Calculated properties

NaPS2 [C2/c] by DFT-PBEsol → cell volume per atom 21.1 Å3/atom
HfV2Pd2 [Cmcm] by MACE-MPA-0 (machine-learned potential) → cell volume per atom 15.7 Å3/atom
Pd₂SSe [P4̄m2] by PET-OMAD-S (machine-learned potential) → cell volume per atom 19.8 Å3/atom
MgYSc₂O [P4/mmm] by MS-PBEl → cell volume per atom 20.0 Å3/atom
Sn₅C [P6̄m2] by HISS → cell volume per atom 27.8 Å3/atom
Ti3W2Ru [P4/mmm] by SevenNet-0 (machine-learned potential) → cell volume per atom 15.4 Å3/atom
TlTeS [P1] by DFT-PBEsol → cell volume per atom 28.2 Å3/atom
Ga₄PAsSb₂ [R3m], at 1.5 GPa by DFT-PBEsol → cell volume per atom 24.3 Å3/atom
Na₂CuAsS₄ [I4̄2m] by DFT-r2SCAN → cell volume per atom 22.7 Å3/atom
FeCoNi₂ [P4/mmm] by PET-OMat-S (machine-learned potential) → cell volume per atom 11.0 Å3/atom
Rb2SiF2Cl4 [C2/m] by vdW-DF3-opt1 → cell volume per atom 23.4 Å3/atom
CaHOF [R3m] by DFT-r2SCAN → cell volume per atom 13.7 Å3/atom